1. SrCaZn₃ [Cmcm]: r2SCAN relative width of the superconducting gap distribution on the Fermi surface in r2SCAN, with any spin-orbit coupling correction 53 %, clean-limit λL (r2SCAN, SOC-corrected where applicable) 53 nm, ξ_clean (r²SCAN, incl. spin-orbit coupling correction, if any) 572 nm, λ⟨ω²⟩ (r2SCAN, with any SOC correction) 78 meV², Allen-Dynes logarithmic average frequency ωln (r2SCAN, any SOC correction included) 10.2 meV
2. YZrN2 [R-3m]: r2SCAN relative width of the superconducting gap distribution on the Fermi surface in r2SCAN, with any spin-orbit coupling correction 41 %, clean-limit λL (r2SCAN, SOC-corrected where applicable) 39 nm, ξ_clean (r²SCAN, incl. spin-orbit coupling correction, if any) 463 nm, λ⟨ω²⟩ (r2SCAN, with any SOC correction) 908 meV², Allen-Dynes logarithmic average frequency ωln (r2SCAN, any SOC correction included) 37.6 meV
3. Ti₄CN₃ [R3̄m]: r2SCAN relative width of the superconducting gap distribution on the Fermi surface in r2SCAN, with any spin-orbit coupling correction 44 %, clean-limit λL (r2SCAN, SOC-corrected where applicable) 39 nm, ξ_clean (r²SCAN, incl. spin-orbit coupling correction, if any) 94 nm, λ⟨ω²⟩ (r2SCAN, with any SOC correction) 1184 meV², logarithmic average phonon frequency ω_log 36.3 meV
4. Ti3Ru [Immm]: r2SCAN relative width of the superconducting gap distribution on the Fermi surface in r2SCAN, with any spin-orbit coupling correction 87 %, clean-limit λL (r2SCAN, SOC-corrected where applicable) 63 nm, ξ_clean (r²SCAN, incl. spin-orbit coupling correction, if any) 41 nm, λ × mean-squared phonon energy 388.4 meV², Allen-Dynes logarithmic average frequency ωln (r2SCAN, any SOC correction included) 22.1 meV
5. Sc₄AsS₃ [I4/mmm]: r2SCAN relative width of the superconducting gap distribution on the Fermi surface in r2SCAN, with any spin-orbit coupling correction 77 %, clean-limit λL (r2SCAN, SOC-corrected where applicable) 45 nm, ξ_clean (r²SCAN, incl. spin-orbit coupling correction, if any) 372 nm, λ⟨ω²⟩ (r2SCAN, with any SOC correction) 256 meV², logarithmic average phonon frequency ω_log 19.9 meV
6. Ti₃VC₄ [Cmmm]: r2SCAN relative width of the superconducting gap distribution on the Fermi surface in r2SCAN, with any spin-orbit coupling correction 88 %, clean-limit λL (r2SCAN, SOC-corrected where applicable) 52 nm, ξ_clean (r²SCAN, incl. spin-orbit coupling correction, if any) 178 nm, λ⟨ω²⟩ (r2SCAN, with any SOC correction) 1190 meV², Allen-Dynes logarithmic average frequency ωln (r2SCAN, any SOC correction included) 37.2 meV
7. Sr₂Ag₅Ga₅ [Pmmm]: r2SCAN relative width of the superconducting gap distribution on the Fermi surface in r2SCAN, with any spin-orbit coupling correction 71 %, clean-limit λL (r2SCAN, SOC-corrected where applicable) 45 nm, ξ_clean (r²SCAN, incl. spin-orbit coupling correction, if any) 315 nm, λ⟨ω²⟩ (r2SCAN, with any SOC correction) 81 meV², Allen-Dynes logarithmic average frequency ωln (r2SCAN, any SOC correction included) 9.5 meV
8. Ti₃SiN₂ [P6₃/mmc]: r2SCAN relative width of the superconducting gap distribution on the Fermi surface in r2SCAN, with any spin-orbit coupling correction 61 %, clean-limit λL (r2SCAN, SOC-corrected where applicable) 77 nm, ξ_clean (r²SCAN, incl. spin-orbit coupling correction, if any) 103 nm, λ⟨ω²⟩ (r2SCAN, with any SOC correction) 922 meV², logarithmic average phonon frequency ω_log 33.0 meV
9. Nb₄CoSi [P4/mcc]: r2SCAN relative width of the superconducting gap distribution on the Fermi surface in r2SCAN, with any spin-orbit coupling correction 33 %, clean-limit λL (r2SCAN, SOC-corrected where applicable) 95 nm, ξ_clean (r²SCAN, incl. spin-orbit coupling correction, if any) 27 nm, λ⟨ω²⟩ (r2SCAN, with any SOC correction) 337 meV², logarithmic average phonon frequency ω_log 19.0 meV
10. rock-salt InAs [Fm-3m]: r2SCAN relative width of the superconducting gap distribution on the Fermi surface in r2SCAN, with any spin-orbit coupling correction 55 %, clean-limit λL (r2SCAN, SOC-corrected where applicable) 42 nm, ξ_clean (r²SCAN, incl. spin-orbit coupling correction, if any) 60 nm, λ⟨ω²⟩ (r2SCAN, with any SOC correction) 147 meV², Allen-Dynes logarithmic average frequency ωln (r2SCAN, any SOC correction included) 9.7 meV
11. Mg₂CdIn₅ [Pbam]: r2SCAN relative width of the superconducting gap distribution on the Fermi surface in r2SCAN, with any spin-orbit coupling correction 37 %, clean-limit λL (r2SCAN, SOC-corrected where applicable) 32 nm, ξ_clean (r²SCAN, incl. spin-orbit coupling correction, if any) 534 nm, λ⟨ω²⟩ (r2SCAN, with any SOC correction) 74 meV², logarithmic average phonon frequency ω_log 7.6 meV
12. Tb₃Ni₄Si₄ [Immm]: r2SCAN relative width of the superconducting gap distribution on the Fermi surface in r2SCAN, with any spin-orbit coupling correction 57 %, clean-limit λL (r2SCAN, SOC-corrected where applicable) 62 nm, ξ_clean (r²SCAN, incl. spin-orbit coupling correction, if any) 179 nm, λ⟨ω²⟩ (r2SCAN, with any SOC correction) 248 meV², Allen-Dynes logarithmic average frequency ωln (r2SCAN, any SOC correction included) 14.9 meV
13. CuNb₂CS₂ [P3m1]: r2SCAN relative width of the superconducting gap distribution on the Fermi surface in r2SCAN, with any spin-orbit coupling correction 20 %, clean-limit λL (r2SCAN, SOC-corrected where applicable) 66 nm, ξ_clean (r²SCAN, incl. spin-orbit coupling correction, if any) 150 nm, λ⟨ω²⟩ (r2SCAN, with any SOC correction) 406 meV², logarithmic average phonon frequency ω_log 18.4 meV
14. Zr₆Ti₁₂O [R3̄m]: r2SCAN relative width of the superconducting gap distribution on the Fermi surface in r2SCAN, with any spin-orbit coupling correction 35 %, clean-limit λL (r2SCAN, SOC-corrected where applicable) 100 nm, ξ_clean (r²SCAN, incl. spin-orbit coupling correction, if any) 63 nm, λ⟨ω²⟩ (r2SCAN, with any SOC correction) 219 meV², logarithmic average phonon frequency ω_log 14.9 meV
15. SrPd₂Ga₂ [P4/nmm]: r2SCAN relative width of the superconducting gap distribution on the Fermi surface in r2SCAN, with any spin-orbit coupling correction 58 %, clean-limit λL (r2SCAN, SOC-corrected where applicable) 50 nm, ξ_clean (r²SCAN, incl. spin-orbit coupling correction, if any) 386 nm, λ⟨ω²⟩ (r2SCAN, with any SOC correction) 77 meV², Allen-Dynes logarithmic average frequency ωln (r2SCAN, any SOC correction included) 7.3 meV
16. BaAgGa₆ [P4/mmm]: r2SCAN relative width of the superconducting gap distribution on the Fermi surface in r2SCAN, with any spin-orbit coupling correction 37 %, clean-limit λL (r2SCAN, SOC-corrected where applicable) 51 nm, ξ_clean (r²SCAN, incl. spin-orbit coupling correction, if any) 546 nm, λ⟨ω²⟩ (r2SCAN, with any SOC correction) 106 meV², Allen-Dynes logarithmic average frequency ωln (r2SCAN, any SOC correction included) 10.3 meV
17. AlB2-type yttrium diboride [P6/mmm]: r2SCAN relative width of the superconducting gap distribution on the Fermi surface in r2SCAN, with any spin-orbit coupling correction 76 %, clean-limit λL (r2SCAN, SOC-corrected where applicable) 45 nm, ξ_clean (r²SCAN, incl. spin-orbit coupling correction, if any) 739 nm, λ⟨ω²⟩ (r2SCAN, with any SOC correction) 1009 meV², Allen-Dynes logarithmic average frequency ωln (r2SCAN, any SOC correction included) 39.2 meV
18. rock salt scandium monosulphide: r2SCAN relative width of the superconducting gap distribution on the Fermi surface in r2SCAN, with any spin-orbit coupling correction 54 %, clean-limit λL (r2SCAN, SOC-corrected where applicable) 40 nm, ξ_clean (r²SCAN, incl. spin-orbit coupling correction, if any) 62 nm, λ⟨ω²⟩ (r2SCAN, with any SOC correction) 327 meV², logarithmic average phonon frequency ω_log 16.0 meV
19. V8Mo4Cr [C2/m]: r2SCAN relative width of the superconducting gap distribution on the Fermi surface in r2SCAN, with any spin-orbit coupling correction 31 %, clean-limit λL (r2SCAN, SOC-corrected where applicable) 54 nm, ξ_clean (r²SCAN, incl. spin-orbit coupling correction, if any) 65 nm, λ × mean-squared phonon energy 388 meV², Allen-Dynes logarithmic average frequency ωln (r2SCAN, any SOC correction included) 19.5 meV
20. Mg2ScO3 [Immm]: r2SCAN relative width of the superconducting gap distribution on the Fermi surface in r2SCAN, with any spin-orbit coupling correction 186 %, clean-limit λL (r2SCAN, SOC-corrected where applicable) 65 nm, ξ_clean (r²SCAN, incl. spin-orbit coupling correction, if any) 1162 nm, λ⟨ω²⟩ (r2SCAN, with any SOC correction) 422 meV², Allen-Dynes logarithmic average frequency ωln (r2SCAN, any SOC correction included) 25.0 meV, depairing current density Jd of the defect-free crystal 2.06 MA/cm²
21. YSc2S3 [P-3m1]: r2SCAN relative width of the superconducting gap distribution on the Fermi surface in r2SCAN, with any spin-orbit coupling correction 52 %, clean-limit λL (r2SCAN, SOC-corrected where applicable) 43 nm, ξ_clean (r²SCAN, incl. spin-orbit coupling correction, if any) 76 nm, λ⟨ω²⟩ (r2SCAN, with any SOC correction) 292 meV², Allen-Dynes logarithmic average frequency ωln (r2SCAN, any SOC correction included) 15.6 meV
22. Zr3RuO [Pnma]: r2SCAN relative width of the superconducting gap distribution on the Fermi surface in r2SCAN, with any spin-orbit coupling correction 79 %, clean-limit λL (r2SCAN, SOC-corrected where applicable) 99 nm, ξ_clean (r²SCAN, incl. spin-orbit coupling correction, if any) 45 nm, λ⟨ω²⟩ (r2SCAN, with any SOC correction) 328 meV², Allen-Dynes logarithmic average frequency ωln (r2SCAN, any SOC correction included) 17.4 meV
23. La₂RhZn₁₆ [R3m]: r2SCAN relative width of the superconducting gap distribution on the Fermi surface in r2SCAN, with any spin-orbit coupling correction 12 %, clean-limit λL (r2SCAN, SOC-corrected where applicable) 76 nm, ξ_clean (r²SCAN, incl. spin-orbit coupling correction, if any) 304 nm, λ⟨ω²⟩ (r2SCAN, with any SOC correction) 117 meV², logarithmic average phonon frequency ω_log 13.2 meV
24. Zr4BN3 [Pm-3m]: r2SCAN relative width of the superconducting gap distribution on the Fermi surface in r2SCAN, with any spin-orbit coupling correction 59 %, clean-limit λL (r2SCAN, SOC-corrected where applicable) 46 nm, ξ_clean (r²SCAN, incl. spin-orbit coupling correction, if any) 120 nm, λ⟨ω²⟩ (r2SCAN, with any SOC correction) 1058 meV², Allen-Dynes logarithmic average frequency ωln (r2SCAN, any SOC correction included) 31.6 meV, thermodynamic critical field Hc at 0 K 46 mT
25. Sr₂RhGe [R3m]: r2SCAN relative width of the superconducting gap distribution on the Fermi surface in r2SCAN, with any spin-orbit coupling correction 166 %, clean-limit λL (r2SCAN, SOC-corrected where applicable) 59 nm, ξ_clean (r²SCAN, incl. spin-orbit coupling correction, if any) 718 nm, λ⟨ω²⟩ (r2SCAN, with any SOC correction) 78 meV², Allen-Dynes logarithmic average frequency ωln (r2SCAN, any SOC correction included) 9.7 meV
26. Ti₃C₂As [P6₃/mmc]: r2SCAN relative width of the superconducting gap distribution on the Fermi surface in r2SCAN, with any spin-orbit coupling correction 33 %, clean-limit λL (r2SCAN, SOC-corrected where applicable) 71 nm, ξ_clean (r²SCAN, incl. spin-orbit coupling correction, if any) 16 nm, λ⟨ω²⟩ (r2SCAN, with any SOC correction) 1351 meV², logarithmic average phonon frequency ω_log 28.4 meV
27. La₁₂Ni₆Zn [Im3̄]: r2SCAN relative width of the superconducting gap distribution on the Fermi surface in r2SCAN, with any spin-orbit coupling correction 31 %, clean-limit λL (r2SCAN, SOC-corrected where applicable) 128 nm, ξ_clean (r²SCAN, incl. spin-orbit coupling correction, if any) 32 nm, λ⟨ω²⟩ (r2SCAN, with any SOC correction) 62 meV², logarithmic average phonon frequency ω_log 5.7 meV
28. ScZr₅N₄ [C2/m]: r2SCAN relative width of the superconducting gap distribution on the Fermi surface in r2SCAN, with any spin-orbit coupling correction 50 %, clean-limit λL (r2SCAN, SOC-corrected where applicable) 76 nm, ξ_clean (r²SCAN, incl. spin-orbit coupling correction, if any) 191 nm, λ⟨ω²⟩ (r2SCAN, with any SOC correction) 615 meV², Allen-Dynes logarithmic average frequency ωln (r2SCAN, any SOC correction included) 25.7 meV
29. Ru3Al2B2 [Cmmm]: r2SCAN relative width of the superconducting gap distribution on the Fermi surface in r2SCAN, with any spin-orbit coupling correction 117 %, clean-limit λL (r2SCAN, SOC-corrected where applicable) 69 nm, ξ_clean (r²SCAN, incl. spin-orbit coupling correction, if any) 31 nm, λ⟨ω²⟩ (r2SCAN, with any SOC correction) 509 meV², Allen-Dynes logarithmic average frequency ωln (r2SCAN, any SOC correction included) 14.6 meV, depairing current density Jd of the defect-free crystal 69 MA/cm²
30. Ca₃TmRh₈ [R3m]: r2SCAN relative width of the superconducting gap distribution on the Fermi surface in r2SCAN, with any spin-orbit coupling correction 29 %, clean-limit λL (r2SCAN, SOC-corrected where applicable) 58 nm, ξ_clean (r²SCAN, incl. spin-orbit coupling correction, if any) 40 nm, λ × mean-squared phonon energy 189.2 meV², Allen-Dynes logarithmic average frequency ωln (r2SCAN, any SOC correction included) 13.5 meV
31. Sc4TiN5 [I4/mmm]: r2SCAN relative width of the superconducting gap distribution on the Fermi surface in r2SCAN, with any spin-orbit coupling correction 352 %, clean-limit λL (r2SCAN, SOC-corrected where applicable) 65 nm, ξ_clean (r²SCAN, incl. spin-orbit coupling correction, if any) 1002 nm, λ⟨ω²⟩ (r2SCAN, with any SOC correction) 732 meV², logarithmic average phonon frequency ω_log 34.4 meV
32. ZrVC₂ [R3̄m]: r2SCAN relative width of the superconducting gap distribution on the Fermi surface in r2SCAN, with any spin-orbit coupling correction 56 %, clean-limit λL (r2SCAN, SOC-corrected where applicable) 59 nm, ξ_clean (r²SCAN, incl. spin-orbit coupling correction, if any) 26 nm, λ⟨ω²⟩ (r2SCAN, with any SOC correction) 1184 meV², logarithmic average phonon frequency ω_log 23.3 meV